crystal & symmetry & functional & polycrystalline transverse sound velocity [km/s] & Debye temperature from elastic constants [K] & experiment \\
\hline
MgCdZnTe$_3$ & Imm2, no. 44 & GGA-PBEsol & 1.730 & 182.6 & - \\
Co$_3$PtNi$_3$ & P6$_3$/m, no. 176 & GGA-PBEsol & 2.889 & 430.6 & - \\
CoPt$_4$Zn & P4/mmm, no. 123 & GGA-PBEsol & 2.295 & 318.1 & - \\
Mg$_2$GeO$_4$ & Fddd, no. 70 & GGA-PBEsol & 3.668 & 546.1 & Mg2GeO4 (olivine structure, Pnma): transverse speed of sound = 4.4 km/s (polycrystal, bulk density 4.028 g/cm3) \\
Ba5Se2S2Te & Cm & PET-OMAD-S (machine-learned potential) & 2.068 & 208.9 & - \\
Mo$_2$WPt$_6$CuNi$_2$ & Cmmm, no. 65 & MACE-MPA-0 (machine-learned potential) & 2.379 & 324.6 & - \\
MgCu$_2$SiSSe$_3$ & Cm, no. 8 & GGA-PBEsol & 2.371 & 288.7 & - \\
La5Y3Bi4As2Te2 & Cm & MACE-MPA-0 (machine-learned potential) & 2.085 & 216.2 & - \\